Computed values

At the AM05 level, Ni₃In₂Ge (space group P6/mmm, No. 191) (keeping the Ni₃In₂Sn lattice) shows a net magnetization of 0.00 Bohr magnetons per atom. According to hybrid DFT (HSE06), CoPd₅ (space group P6̄2m, No. 189) (+2.25% biaxial strain parallel to (101̄0), zero out-of-plane strain) (remark: doubtful: the cells may be in different spin or electronic states, so their differences needn't come from the stated change) has a net magnetization of 0.66 Bohr magnetons per atom. In experiments on BiFeO3 (perovskite), the saturation moment per atom is 0.01 μB (in a saturating field, 5 K, weak ferromagnetism of canted antiferromagnet, epitaxial film, SQUID magnetometry). At the SCAN+rVV10 level, rhombohedral BiFeO3 (space group R3c) (-1% biaxial strain in the (0001) plane) shows a net magnetization of 0.00 Bohr magnetons per atom. At the DFT (r2SCAN) level, SrGdZn₂Ga₂ (space group P3̄m1, No. 164) shows a net magnetization of 1.19 Bohr magnetons per atom. As measured, unstrained CoFe (CuZn type, Pm-3m) has a saturation moment per atom of 2.35 μB (0 K, ordered state). According to DFT-PBEsol, B2 CoFe (space group Pm-3m) (+2.4% biaxial strain in the (110) plane) has a net magnetization of 2.26 Bohr magnetons per atom. According to WC, La₂Co₅NiCu₄ (space group Cmmm, No. 65) has a net magnetization of 0.53 Bohr magnetons per atom. At the TM level, LaMnGe (space group P4/nmm) shows a net magnetization of 0.63 Bohr magnetons per atom. According to mBEEF, rutile MoO₂ has a net magnetization of 0.67 Bohr magnetons per atom. At the r2SCAN+SOC level, TiCo₄Pt (space group F4̄3m, No. 216) (remark: doubtful) shows a net magnetization of 1.06 Bohr magnetons per atom. According to DFT-PBEsol, BaCoO₂ (space group Cmcm, No. 63) has a net magnetization of 0.25 Bohr magnetons per atom. According to MVS, SrCrF₆ (space group R3̄, No. 148) has a net magnetization of 0.25 Bohr magnetons per atom. At the hybrid DFT (HSE06) level, Ni3In (space group Pm-3m) (+2.4% uniaxial strain along [001]) shows a net magnetization of 0.35 Bohr magnetons per atom. According to rSCAN, CrAl (space group Pm-3m) (remark: not the ground state) has a net magnetization of 1.44 Bohr magnetons per atom. At the DFT (r2SCAN) level, Ti₂FeB₆ (space group R3̄m, No. 166) shows a net magnetization of 0.44 Bohr magnetons per atom. At the BEEF-vdW level, L10 MnAl ([100] axis strained by +1%, remaining dimensions unchanged) shows a net magnetization of 1.18 Bohr magnetons per atom. At the DFT (r2SCAN) level, Cu₂NiSiO₄ (space group P2/m, No. 10) ([001] axis strained by +1.6%, remaining dimensions unchanged) shows a net magnetization of 0.25 Bohr magnetons per atom.